α-gallium nitride, complex formed by a Cd-for-Ga substitution and a Mn-for-Ga substitution, charge 0, spin 3/2, about Cs symmetry, nucleus: N with 1 Mn at 1.79 Å, 2 Ga at 1.96 Å and 1 Cd at 2.26 Å, 1.79 Å from the atom with the most spin | r2SCAN on HSE06 geometries (remark: in a test radical the isotropic part was over 25% off the all-electron value) | isotropic ¹⁴N hyperfine coupling a -3.14 MHz | axial ¹⁴N hyperfine coupling b (A∥ = a + 2b) -1.45 MHz
beta-silicon nitride, complex formed by a Hf-for-Si substitution and a Mg-for-Si substitution, charge -1, spin 1/2, about Cs symmetry, nucleus: N with 1 Si at 1.69 Å, 1 Hf at 1.98 Å and 1 Mg at 2.01 Å, with the most spin | DD-PBE0 on HSE06 geometries | isotropic ¹⁴N hyperfine coupling a 17.8 MHz | axial ¹⁴N hyperfine coupling b (A∥ = a + 2b) 34.8 MHz | quadrupole coupling eQVzz/h of ¹⁴N 5.74 MHz | net spin on the atom (in its Voronoi cell) 0.742 electrons
wurtzite aluminum nitride, complex formed by a B-for-Al substitution and a Sc-for-Al substitution, charge -1, spin 1/2, about C1 symmetry, nucleus: N with 1 B at 1.55 Å, 2 Al at 1.91 to 1.93 Å and 1 Sc at 2.11 Å, 2.11 Å from the atom with the most spin | HSE06 hybrid DFT | isotropic ¹⁴N hyperfine coupling a 25.0 MHz | axial ¹⁴N hyperfine coupling b (A∥ = a + 2b) 1.70 MHz | quadrupole coupling eQVzz/h of ¹⁴N -1.67 MHz | field-gradient asymmetry η 0.50 | net spin on the atom (in its Voronoi cell) 0.054 electrons | net s spin on the atom (in its PAW sphere) 0.008 electrons
hexagonal boron nitride, complex formed by a Be-for-B substitution and a Be-for-B substitution, at the measured lattice, charge -1, spin 1/2, about C2 symmetry, nucleus: N with 2 B at 1.41 Å and 1 Be at 1.56 Å, 2.59 Å from the atom with the most spin, mean of 2 alike | PBEsol on HSE06 geometries | isotropic ¹⁴N hyperfine coupling a 6.34 MHz | axial ¹⁴N hyperfine coupling b (A∥ = a + 2b) 4.05 MHz | quadrupole coupling eQVzz/h of ¹⁴N -1.78 MHz | net spin on the atom (in its Voronoi cell) 0.072 electrons